First-principles data

At the PET-OMat-S (machine-learned potential) level, GaScN$_2$ (R$\bar{3}$m) (at p = 4 GPa) shows a Tr(κ$_L$)/3 at 300 K of 10.32 W/(m K), a κ$_{ph}$(300 K) perpendicular to the c axis of 10.87 W/(m K), a c-axis lattice thermal conductivity at 300 K of 9.222 W/(m K) and a κ$_l$,avg (300 K, no isotope scattering) of 10.37 W/(m K).